DFT results

| crystal | system | functional | remark | result |
|---|---|---|---|---|
| La on Mo's site in a stack of amorphous Al2O3 between Mo(110) electrodes | 0.8 Å from the electrode's outer plane at interface 1, at a site bonded to 3 Al + 10 Mo, 8.9×10¹³ per cm² | LAK | one site in one model; unstable Bader basins | Bader charge of the La atom 0.95 e |
| LaF3(0001) | top La atom (originally bonded to 9 F) carrying 3 NMe2 (the surface has 3 F fewer), 1.33 nm² cell | r²SCAN+rVV10 | a state may be metastable | Bader charge of the La atom 2.29 e; summed ligand Bader charge -2.00 e; displacement of the La atom away from the surface 0.36 angstrom; smallest bond length linking the lanthanum atom to the surface 2.43 angstrom; number of remaining La–surface bonds 6 |